Computed values

fully dehydroxylated α-quartz SiO2(0001) (siloxane-terminated), band of the Si-O stretch of O bonded to Hf and Si (mixed with the Hf-O stretch of O bonded to Hf and Si; one mode per cell) at the reacting site after the step Hf(NEtMe)4 → Hf(NEtMe)3* + NEtMe*, simulation cell of 1.4 nm² | r2SCAN+rVV10 (remark: such values missed their lab check in r2SCAN+rVV10; the product may have lower forms) | wave number (harmonic): 924 1/cm | harmonic frequency with H replaced by D: 925 1/cm